First-principles data

Q: What does DFT (PBEsol) give for Hf2TiSnC4 (P3m1)?
A: The conduction-band effective mass is 0.53 m_0.

Task: estimate the r2SCAN+rVV10+SOC result for Pb3Bi2S6 (R-3m).
Answer: conduction-band effective mass 0.31 m_0

Q: What does r2SCAN meta-GGA give for NaBrF4 (sodium tetrafluorobromate) (I-4)?
A: The conduction-band effective mass is 2.14 m_0.

Q: What does rVV10 give for In2Sb2S3Se3 (R3m)?
A: The conduction-band effective mass is 0.28 m_0.

Task: estimate the DFT-LDA result for ordered Zn0.75Cd0.25P2 (P1).
Answer: conduction-band effective mass 0.52 m_0

Task: estimate the HSE06 hybrid DFT result for KCaIrH6 (F-43m).
Answer: conduction-band effective mass 0.57 m_0

Q: What does LAK give for B7P2As3Sb2 (R3m)?
A: The conduction-band effective mass is 0.33 m_0.

Q: What does r2SCAN meta-GGA give for RbKLiRhH6 (P3m1)?
A: The conduction-band effective mass is 0.93 m_0.

Q: What does r2SCAN+SOC give for Sr2MgBi2 (Cmc21)?
A: The conduction-band effective mass is 0.07 m_0.

Task: estimate the rVV10 result for Sc2Se2Te (R-3m).
Answer: conduction-band effective mass 0.77 m_0

Task: estimate the r2SCAN meta-GGA result for KAuGe2 (P4/mmm).
Answer: conduction-band effective mass 0.39 m_0

Task: estimate the N12 result for SrMnF6 (R-3m).
Answer: conduction-band effective mass 5.18 m_0

Task: estimate the DFT (PBEsol) result for SrCaAuBi (F-43m) (remark: doubtful: the gap is so narrow that the bands may be inverted).
Answer: conduction-band effective mass 0.63 m_0

Q: What does r2SCAN+rVV10 give for GaPOS3 (P1)?
A: The conduction-band effective mass is 0.77 m_0.

Q: What does DFT (PBEsol) give for Ag2GaBSe4 (I-4)?
A: The conduction-band effective mass is 0.09 m_0.

Task: estimate the DFT-LDA result for Ba2CdWO6 (I4/m).
Answer: conduction-band effective mass 1.91 m_0

Q: What does r2SCAN meta-GGA give for Ba2ZnTe2F2 (P-4m2)?
A: The conduction-band effective mass is 0.29 m_0.

Q: What does MS0 give for Al4GeSb2Te (I-42m) (remark: doubtful)?
A: The conduction-band effective mass is 0.27 m_0.

Q: What does optB88-vdW give for Sr2LaTaO6 (C2/m)?
A: The conduction-band effective mass is 0.79 m_0.

Task: estimate the DFT (PBEsol) result for CsCaCO3F (P-6m2).
Answer: conduction-band effective mass 0.51 m_0

Task: estimate the LAK result for SrPbTi2SnO8 (Cm) (remark: doubtful).
Answer: conduction-band effective mass 3.76 m_0

Q: What does DFT-LDA give for Hg3GeS4 (P1)?
A: The conduction-band effective mass is 0.38 m_0.

Q: What does DFT (PBEsol) give for Cd2MgS2Te (Imm2)?
A: The conduction-band effective mass is 0.14 m_0.

Q: What does DFT (PBEsol) give for B7N4P3 (I-4m2)?
A: The conduction-band effective mass is 0.32 m_0.